formula, symmetry, case, functional, mean ε_trans [%]
Ta2Nb4C3, P-3m1, -0.75% uniaxial strain along [1-100], GGA-PBE, 0.208
Sc3InN4, R-3m, [0001] axis strained uniaxially by -4.5%, GGA-PBEsol, 1.014
CoSe, P63/mmc, [0001] axis strained uniaxially by +0.5%, GGA-PBEsol, -0.157
Co6ZrSiGe5, P-6m2, [1-100] axis strained uniaxially by +0.5%, GGA-PBEsol, -0.108
La2ScAlO6, R-3, [1-100] axis strained uniaxially by +0.5%, GGA-PBEsol, -0.154
Si6GeC5, P31m, [11-20] axis strained uniaxially by -1.5%, r²SCAN, 0.217
Cs2LiInCl6, P4/mmm, [110] axis strained uniaxially by +1.2%, GGA-PBEsol, -0.374
Co2RhNiP2, P-62m, [0001] axis strained uniaxially by +1%, GGA-PBE, -0.354
CdHgSSe, P3m1, [0001] axis strained uniaxially by +0.8%, GGA-PBEsol, -0.254
TiCoSi, P-62m, [0001] axis strained uniaxially by -1.5%, GGA-PBEsol, 0.513
SrCaZrTiO6, P-42c, [001] axis strained uniaxially by +2%, LDA, -0.574
La2YLuO6, P3m1, [0001] axis strained uniaxially by -0.5%, GGA-PBE, 0.117